DFT results

Within r2SCAN molecular dynamics, one impact of a neutral 50 eV Ar atom on Mo(110)(2×1)-O at half-monolayer coverage, threefold-hollow sites (incident 75° off normal, on a line 1.77 Å from O 1.1 Å above the top and 0.94 Å from O 1.1 Å above the top, slab at 0 K, depth measured down from the highest host atom, negative above it) (remark: one trajectory, not a mean) is found to have a kinetic energy of the projectile (at 153.8 fs) of 43.71 eV. One impact of a neutral 25 eV Kr atom on Si(100)-(2×1):Br with one Br per dimer Si atom (0° incidence, line of flight 0.93 Å from Br located 2.1 Å above the top and 0.70 Å from Si located at the top, surface temperature 0 K, depths relative to the host's highest atom, below positive) was studied in r2SCAN molecular dynamics (remark: one trajectory, not a mean), where its kinetic energy of the projectile (at 1.3 fs) equals 25.02 eV, its kinetic energy of the projectile (at 9.8 fs) equals 24.98 eV, its kinetic energy of the projectile (at 18.4 fs) equals 24.42 eV, its kinetic energy of the projectile (at 27.3 fs) equals 20.92 eV, its kinetic energy of the projectile (at 37.7 fs) equals 10.42 eV and its kinetic energy of the projectile (at 53.6 fs) equals 7.13 eV. Within r2SCAN molecular dynamics, one impact of a neutral 25 eV Ne atom on a-SiO₂ surface at a free OH coverage of 1.4 per nm² (normal incidence, impact parameters 0.34 Å to O (0.6 Å deep) and 1.46 Å to Si (1.2 Å deep), slab at 0 K, depth measured from the topmost host atom, positive inward) (remark: the total energy wasn't well conserved; one trajectory, not a mean; a learned potential made the glass) is found to have a kinetic energy of the projectile (at 0.8 fs) of 24.99 eV, a kinetic energy of the projectile (at 5.1 fs) of 24.64 eV, a kinetic energy of the projectile (at 9.4 fs) of 20.48 eV, a kinetic energy of the projectile (at 13.6 fs) of 6.64 eV, a kinetic energy of the projectile (at 16.9 fs) of 2.61 eV and a kinetic energy of the projectile (at 29.6 fs) of 2.73 eV.